Calculated properties

When In2Al5 [C2/m] (+1% biaxial strain in the (100) plane) is calculated with DFT-PBEsol, the density of states within about 0.2 eV of the Fermi level is 0.383 states/eV per atom.
We ran DFT-r2SCAN on an ultrathin sheet of TaMoSe4 (in-plane uniaxial ε = -1%, ⊥ shortest lattice translation) and found that its transverse strain in the plane is 0.262 %.
When Cd3Zn3C2Te2 [Cmm2] (+1.2% biaxial strain in the (001) plane) is calculated with PET-OMAD-S (machine-learned potential), the energy relative to the unstrained cell is 1.929 meV/atom and the mean in-plane stress, positive in tension is 1.315 GPa.
We ran PET-OMat-S (machine-learned potential) on CuVSSe [No. 25] (+0.5% isotropic strain within the (001) plane) and found that its energy relative to the unstrained cell is 0.175 meV/atom and its mean in-plane stress, positive in tension is 0.278 GPa.
We ran LAK on Sc2TaNbO8 [No. 5] (fixed Y2TaNbO8 cell) and found that its calculated smallest direct gap is 3.963 eV.
We ran AM05 on zirconium(III) nitride [No. 194] (remark: doubtful) and found that its mean Fermi velocity is 4.795 10⁵ m/s.
When Y4O4SeTe [No. 12] is calculated with LAK (remark: doubtful: it includes the strain energy of another functional's geometry), the formation energy is -3.27 eV/atom.
When W2AlN3 [No. 71] (8 GPa) is calculated with DFT (LDA), the density of states within about 0.2 eV of the Fermi level is 0.251 states/eV per atom.
We ran DFT-PBE on Ta2TiVC4 [C2/m] (-2% uniaxial strain along [010]) and found that its calculated band gap is 0.00 eV.
We ran DFT-PBE on Ca2TiNbSe6 [P-3m1] and found that its lowest optical phonon at the zone centre (negative if imaginary) is -94.09 cm⁻¹.
We ran HSE03 on CaC2-type barium dioxide and found that its calculated smallest direct gap is 3.606 eV.
When C54 titanium digermanide [No. 70] (-1.5% isotropic strain within the (001) plane) is calculated with DFT-PBEsol, the density of states within about 0.2 eV of the Fermi level is 0.367 states/eV per atom, the energy relative to the unstrained cell is 6.559 meV/atom and the mean in-plane stress, positive in tension is -4.123 GPa.
We ran PET-MAD-S 1.6 (machine-learned potential) on InAlN2 [Pmn21] (+3% biaxial strain in the (001) plane) and found that its volume is 13.2 Å³/atom.
When ZnSnN2 [Ima2] is calculated with PET-OMat-S+D3(BJ) (machine-learned potential), the formation energy is -0.05 eV/atom.
We ran DFT-PBE on trigonal elemental selenium [No. 152] and found that its calculated band gap is 1.01 eV. Experimentally, it has a band gap of 1.79 eV.
We ran DFT-r2SCAN on Fe3TeO6 [R3] and found that its formation energy is -1.33 eV/atom.